Simulation summary

Q: What does r2SCAN give for ReFeSr2O6 [I4/m, #87]?
A: The average volume per atom is 12.2 Å³ per atom.

Task: estimate the r²SCAN+rVV10 result for InHg2AgS4 [I-4, #82].
Answer: average volume per atom 24.9 Å³ per atom

Task: estimate the r2SCAN result for Al2ScCON [R-3m, #166].
Answer: average volume per atom 11.1 Å³ per atom

Task: estimate the r²SCAN+rVV10 result for InSbTe [Pnma, #62].
Answer: average volume per atom 33.4 Å³ per atom

Q: What does r2SCAN give for MnHf2 [Fd-3m, #227] (without spin polarization)?
A: The average volume per atom is 17.8 Å³ per atom.

Q: What does r2SCAN give for Ti4Co4Ge7 [I4/mmm]?
A: The average volume per atom is 13.7 Å³ per atom.

Task: estimate the HSE06 result for LaLuO3 [Pnma].
Answer: average volume per atom 14.7 Å³ per atom

Q: What does r2SCAN give for Cr3Ni [Cmmm]?
A: The average volume per atom is 12.3 Å³ per atom.